DFT results

polar orthorhombic (Pca21) ZrO2 with Ba on 6.25% of the cation sites and compensating vacancies on 3.12% of the O sites (stress-free, one quasi-random Zr30Ba2O62 cell) was studied in DFT (PBEsol) (remark: not checked against measurements), where its mean optical permittivity equals 5.43.
tetragonal HfO2:Ga,Ta (P42/nmc, 12.5% Ga and 12.5% Ta relative to all cations) (cell and ions relaxed to zero stress, single Hf24Ga4Ta4O64 SQS cell) was studied in DFT (PBEsol) (remark: not checked against measurements; the tetragonal cell is distorted, and is tetragonal only on average; the cell is held, and may deform if free), where its mean optical permittivity equals 5.15.
tetragonal (P42/nmc) HfO2 with Ca on 3.12% of the cation sites and Nb on 6.25% of the cation sites (stress-free, one quasi-random Hf29Nb2CaO64 cell) was studied in DFT-LDA (remark: not checked against measurements; the tetragonal cell is distorted, and is tetragonal only on average), where its mean optical permittivity equals 5.29.
Within r2SCAN+rVV10, monoclinic (P21/c) ZrO2 with Mg on 3.12% of the cation sites and compensating vacancies on 1.56% of the O sites (stress-free, one quasi-random Zr31MgO63 cell) (remark: not checked against measurements) is found to have a mean optical permittivity of 4.80.
ZrO2 (polar orthorhombic, Pca2_1) co-doped with Y on 3.12% and Sc on 3.12% of cation sites, with charge-compensating vacancies on 1.56% of the O sublattice (cell and ions relaxed to zero stress, single Zr30YScO63 SQS cell) was studied in DFT-LDA (remark: not checked against measurements), where its mean optical permittivity equals 5.41.
polar orthorhombic (Pca21) ZrO2 with N on 3.12% of the anion sites and H on 3.12% of the anion sites (relaxed lattice, Zr32O60N2H2 simulation cell) was studied in HSE06 hybrid DFT (remark: not checked against measurements), where its mean optical permittivity equals 4.81.
Within r2SCAN+rVV10, polar orthorhombic (Pca21) ZrO2 with Lu on 18.8% of the cation sites and compensating vacancies on 4.69% of the O sites (stress-free, one quasi-random Zr26Lu6O61 cell) (remark: not checked against measurements; the polar phase is strongly distorted) is found to have a mean optical permittivity of 4.82.
Within r2SCAN meta-GGA, the polar Pca2₁ phase of HfO2 with 6.25 cat.% Ni and compensating vacancies on 3.12% of O sites (cell and ions relaxed to zero stress, single Hf30Ni2O62 SQS cell) (remark: not checked against measurements) is found to have a mean optical permittivity of 4.67.
Within DFT (PBEsol), monoclinic (P21/c) ZrO2 with Be on 6.25% of the cation sites and compensating vacancies on 3.12% of the O sites (stress-free, one quasi-random Zr30Be2O62 cell) (remark: not checked against measurements) is found to have a mean optical permittivity of 5.09.
Sr/W co-substituted ZrO2 (monoclinic, P21/c) with cation fractions of 3.12% and 3.12%, respectively (cell and ions relaxed to zero stress, single Zr30SrWO64 SQS cell) was studied in DFT (PBEsol) (remark: not checked against measurements), where its mean optical permittivity equals 5.36.
t-phase HfO2 (P42/nmc) with 3.12% Mg (cation-site basis) and 1.56% compensating O vacancies (O-site basis) (ε_xx = ε_yy = -1% referred to the polar phase's (111) plane, this phase's own lowest-energy orientation, one SQS realization, Hf31MgO63) was studied in r2SCAN+rVV10 (remark: not checked against measurements; the tetragonal cell is distorted, and is tetragonal only on average), where its mean optical permittivity equals 4.68.
Within HSE06 hybrid DFT, monoclinic (P21/c) HfO2 with Gd on 6.25% of cation sites and F on 3.12% of anion sites (cell and ions relaxed to zero stress, single Hf30Gd2O62F2 SQS cell) (remark: not checked against measurements) is found to have a mean optical permittivity of 4.18.
Within r2SCAN+rVV10, tetragonal (P42/nmc) Hf0.5Zr0.5O2 with Ca on 6.25% of the cation sites and compensating vacancies on 3.12% of the O sites (clamped to the polar phase's (111) plane at 0% biaxial strain, in its own lowest orientation, one quasi-random Hf15Zr15Ca2O62 cell) (remark: not checked against measurements; the tetragonal cell is distorted, and is tetragonal only on average) is found to have a mean optical permittivity of 4.79.
P42/nmc tetragonal HfO2 containing 6.25% cerium on the metal sites (cell and ions relaxed to zero stress, single Hf30Ce2O64 SQS cell) was studied in HSE06 hybrid DFT (remark: not checked against measurements), where its mean optical permittivity equals 4.54.
Within DFT (PBEsol), t-phase HfO2 (P42/nmc) with 12.5% In (cation-site basis) and 3.12% compensating O vacancies (O-site basis) (cell and ions relaxed to zero stress, single Hf28In4O62 SQS cell) (remark: not checked against measurements; the tetragonal cell is distorted, and is tetragonal only on average; the cell is held, and may deform if free) is found to have a mean optical permittivity of 5.12.
Ge-doped monoclinic (P21/c) ZrO2 with 6.25% of the cation sites substituted, the dopants filling adjacent cation planes in turn, normal to the polar phase's c axis (relaxed lattice, Zr30Ge2O64 simulation cell) was studied in r2SCAN meta-GGA (remark: not checked against measurements), where its mean optical permittivity equals 4.81.
Y/P co-substituted HfO2 (monoclinic, P21/c) with cation fractions of 9.38% and 9.38%, respectively (cell and ions relaxed to zero stress, single Hf26Y3P3O64 SQS cell) was studied in HSE06 hybrid DFT (remark: not checked against measurements), where its mean optical permittivity equals 4.00.
tetragonal (P42/nmc) ZrO2 with Si on 6.25% of the cation sites and Sn on 6.25% of the cation sites (stress-free, one quasi-random Zr28Si2Sn2O64 cell) was studied in DFT (PBEsol) (remark: not checked against measurements; the tetragonal cell is distorted, and is tetragonal only on average; the cell is held, and may deform if free), where its mean optical permittivity equals 5.37.
aluminum–silicon co-doped tetragonal ZrO2 (P42/nmc), on 6.25% and 3.12% of cation sites respectively, with 1.56% of O sites vacant as compensation (cell and ions relaxed to zero stress, single Zr29Al2SiO63 SQS cell) was studied in DFT-LDA (remark: not checked against measurements; the cell is held, and may deform if free), where its mean optical permittivity equals 5.35.
tetragonal Hf0.5Zr0.5O2:Al,Ta (P42/nmc, 6.25% Al and 6.25% Ta relative to all cations) (ε_xx = ε_yy = -2% referred to the polar phase's (001) plane, this phase's own lowest-energy orientation, one SQS realization, Hf14Zr14Al2Ta2O64) was studied in DFT (PBEsol) (remark: not checked against measurements; the tetragonal cell is distorted, and is tetragonal only on average), where its mean optical permittivity equals 5.22.
ZrO2 (Pca2₁) doped with Sn at 3.12% of the cation sublattice (cell and ions relaxed to zero stress, single Zr31SnO64 SQS cell) was studied in r2SCAN meta-GGA (remark: not checked against measurements), where its mean optical permittivity equals 5.02.
Within DFT-LDA, Hf0.5Zr0.5O2 (polar orthorhombic, Pca2_1) co-doped with Al on 6.25% and Ga on 6.25% of cation sites, with charge-compensating vacancies on 3.12% of the O sublattice (cell and ions relaxed to zero stress, single Hf14Zr14Al2Ga2O62 SQS cell) (remark: not checked against measurements) is found to have a mean optical permittivity of 5.10.
Within r2SCAN+rVV10, ZrO2 (T phase, P42/nmc symmetry) (film constrained in plane to the (111) net of the polar phase, biaxially strained by -1%, in its own energetically favored orientation) (remark: not checked against measurements) is found to have a mean optical permittivity of 5.11.
polar orthorhombic (Pca21) Hf0.5Zr0.5O2 with Al on 3.12% of the cation sites, Y on 3.12% of the cation sites and compensating vacancies on 1.56% of the O sites (stress-free, one quasi-random Hf15Zr15AlYO63 cell) was studied in DFT (PBEsol) (remark: not checked against measurements), where its mean optical permittivity equals 5.20.
Within DFT (PBEsol), tetragonal (P42/nmc) HfO2 with La on 6.25% of the cation sites and F on 3.12% of the anion sites (stress-free, one quasi-random Hf30La2O62F2 cell) (remark: not checked against measurements; the tetragonal cell is distorted, and is tetragonal only on average) is found to have a mean optical permittivity of 5.01.
Within DFT-LDA, o-HfO2 (Pca2₁, polar) (at zero stress) (remark: not checked against measurements) is found to have a mean optical permittivity of 5.16.
Within r2SCAN+rVV10, monoclinic (P21/c) ZrO2 with Ge on 6.25% of the cation sites (stress-free, one quasi-random Zr30Ge2O64 cell) (remark: not checked against measurements) is found to have a mean optical permittivity of 4.83.
Within r2SCAN meta-GGA, P42/nmc tetragonal Hf0.5Zr0.5O2 containing 3.12% tellurium on the metal sites (cell and ions relaxed to zero stress, single Zr16Hf15TeO64 SQS cell) (remark: not checked against measurements) is found to have a mean optical permittivity of 4.96.
Within r2SCAN+rVV10, t-phase Hf0.5Zr0.5O2 (P42/nmc) with 12.5% Sb (cation-site basis) and 3.12% compensating O vacancies (O-site basis) (cell and ions relaxed to zero stress, single Hf14Zr14Sb4O62 SQS cell) (remark: not checked against measurements; the tetragonal cell is distorted, and is tetragonal only on average) is found to have a mean optical permittivity of 5.10.
tetragonal (P42/nmc) ZrO2 with Y on 6.25% of the cation sites and Ta on 6.25% of the cation sites (clamped to the polar phase's (001) plane at 0% biaxial strain, in its own lowest orientation, one quasi-random Zr28Y2Ta2O64 cell) was studied in DFT-LDA (remark: not checked against measurements), where its mean optical permittivity equals 5.51.
Within r2SCAN+rVV10, La,Ta-codoped polar orthorhombic HfO2 (Pca2₁) with 3.12% La and 3.12% Ta on the cation sites (cell and ions relaxed to zero stress, single Hf30LaTaO64 SQS cell) (remark: not checked against measurements) is found to have a mean optical permittivity of 4.76.
Within DFT (PBEsol), the polar Pca2₁ phase of Hf0.5Zr0.5O2 with 18.8 cat.% Sm and compensating vacancies on 4.69% of O sites (cell and ions relaxed to zero stress, single Hf13Zr13Sm6O61 SQS cell) (remark: not checked against measurements; the polar phase is strongly distorted; a more distorted form of the stress-free polar phase is lower) is found to have a mean optical permittivity of 5.12.